{"formula": "single Fe adatom at a close-packed step of fcc Co(100)", "xc": "r2SCAN+rVV10", "energy at the step's foot relative to the terrace [eV]": -0.748}
{"formula": "single Mo adatom at an A step (with a square microfacet) of Pt(111)", "xc": "RPBE", "remark": "the adatom is metastable, as it's lower once it enters or rearranges the surface; functionals disagree on its spin", "energy at the step's foot relative to the terrace [eV]": -1.195}
{"formula": "Hf monomer at a close-packed step on Ir(100)", "xc": "RPBE", "energy at the step's foot relative to the terrace [eV]": -0.358}
{"formula": "a single Bi adatom at an A step (with a square microfacet) of Hf(0001)", "xc": "r2SCAN+rVV10", "remark": "the program warned about an electronic state; the slab's magnetism may be an artefact", "energy at the step's foot relative to the terrace [eV]": -0.633}
{"formula": "a single Mo adatom at a close-packed step of Nb(110)", "xc": "r2SCAN+rVV10", "remark": "the adatom is metastable, as it's lower once it enters or rearranges the surface; the slab's magnetism may be an artefact", "energy at the step's foot relative to the terrace [eV]": -1.151}
{"formula": "a single Rh adatom at an A step (with a square microfacet) of Os(0001)", "xc": "PBEsol", "energy at the step's foot relative to the terrace [eV]": -1.391}